Simulation summary

SiCH3 adsorbed on Si/Ti-terminated C54-TiSi2(131) (axes a < b < c) by rev-vdW-DF2 (remark: this method missed its lab check) → E_f [CH4(g)/SiH4(g)/H2(g) reference] -0.79 eV
HfO2 (No. 29), defect pair of silicon on the hafnium site and carbon on the oxygen site (Si_Hf–C_O), S = 1/2 center of charge -1 and roughly C1 symmetry, on the O site coordinated by 4 Hf at 2.18 Å on average by PBEsol on HSE06 geometries (remark: this charge is never the stable one; the electron may be partly the host's own) → total carbon spin population 0.65 electrons, total hafnium spin population 0.12 electrons, total oxygen spin population 0.23 electrons, total silicon spin population 0.00 electrons
the reaction HI* → H* + I* on Ru(0001) precovered with 2.5 acac per nm², 1.59 nm² cell, acac: acetylacetonate by optB88-vdW//rev-vdW-DF2 (remark: the same calculation in rev-vdW-DF2 missed its lab check on clean surfaces' barriers; the layer rearranges into a higher form than its reference, and a lower one may exist; a lower path, on which other bonds change too, may exist; any barrier to entering the layer is left out; the saddle is mainly another motion than the bond's breaking) → E_a,app (from the gas-phase reactant) -0.09 eV
zinc-blende ZnS, molybdenum on the zinc site (Mo_Zn) by r²SCAN (remark: this charge state isn't settled) → Bader charge of the Mo atom in charge state +1 1.37 e, Bader charge of the Mo atom in charge state 0 1.12 e
α-cristobalite SiO2(101) with 4.9 single silanols per nm², band of the rock of CH3 bonded to Si (the highest in wavenumber of 3 such; 3 modes per cell) at the reacting site before the step O-SiMe3* + MgCp2 → O-Mg(C5H5)* + Si(C5H5)Me3 (earlier: SiMe3(NMe2) binds at O-H and loses NMe2 as HNMe2), 1.6 nm² cell by r2SCAN+rVV10 (remark: not checked against measurements) → out-of-plane IR intensity per cell 33 km/mol
Si solute at the fcc Al Σ5 (001) twist boundary, replacing Al, 1.25 solute atoms per nm² by LAK + Landauer transport (remark: the same calculation in r2SCAN missed its lab check on pure metals' clean boundaries; the solute changed the boundary's structure; may not be converged) → Δγ_GB (specific resistance change from the clean GB) 0.011 fΩ m², RA product 0.314 fΩ m², electron reflection coefficient R (mean) 31.1 %, area-normalized Landauer conductance 0.9913 ×10¹⁵ S/m²
α-Al2O3, beryllium on the aluminum site (Be_Al), charge 0, spin 1/2, about C1 symmetry, nucleus: O with 4 Al at 1.87 to 2.03 Å, 2.46 Å from the atom with the most spin by HSE06 → isotropic ¹⁷O hyperfine constant A_iso -20.0 MHz, electron–nuclear dipolar coupling constant T for ¹⁷O (A∥ = A_iso + 2T) -22.8 MHz, nuclear quadrupole coupling constant of ¹⁷O -0.97 MHz, electric field gradient asymmetry parameter 0.82, spin density integrated over the atom's Voronoi cell 0.130 electrons, s-orbital spin population in the atom's PAW sphere 0.003 electrons
La/Mo co-substituted Pca2₁ Hf0.5Zr0.5O2 (La on 12.5% of cation sites, Mo on 6.25% of cation sites), fully relaxed Hf13Zr13La4Mo2O64 supercell, one special quasi-random structure by r²SCAN (remark: not checked against measurements) → direction-averaged optical permittivity 4.96